Calculated properties

a C dangling bond (backed by three Si) near the interface of nitrided SiO2 on 4H-SiC(11-20), 0.8 Å into the 4H-SiC from interface 1 by HISS (remark: one site in one model; shallow levels aren't counted) => stable charge state at the VBM of 4H-SiC 0.00 e, lowest-formation-energy charge state at the 4H-SiC conduction band minimum -1 e